First-principles data

## Ru3O4 (Fd-3m)
GGA-PBE results
remark: doubtful
formation energy from the elements: -0.42 eV per atom

## NbMoSe4 (P-6m2), -0.75% isotropic strain within the (0001) plane
rev-vdW-DF2 results
out-of-plane strain ε⊥ for the (0001) orientation: 0.327 %

## VMn2Al (P42/mmc)
r2SCAN meta-GGA results
remark: doubtful
total magnetic moment per atom: 0.78 μB/atom
measured: VMn2Al (L2_1 Heusler, Fm-3m): saturation moment per atom = 0.5 μB

## Fe7Pt (Im-3m)
DFT-LDA results
ρ_calc: 10.71 g/cm³
mean NN distance: 2.453 Å
lattice parameter a: 5.664 Å
mean distance d_avg of the 8 nearest atoms from the Pt site: 2.453 Å

## CoAl2 (P-3m1), under 4 GPa
MACE-MPA-0 (machine-learned potential) results
remark: without LO-TO splitting
highest phonon wavenumber at q = 0 (without LO–TO splitting): 333 1/cm

## ZnIn5 (R32)
r2SCAN meta-GGA results
volume per atom: 24.7 Å3/atom

## HfNb3O8 (Immm), +3.6% isotropic strain within the (010) plane
LAK results
calculated electronic band gap: 0.00 eV

## GeSi2N4 (Cc), -3% uniaxial strain along [001]
HSE06@PBE results
calculated electronic band gap: 4.88 eV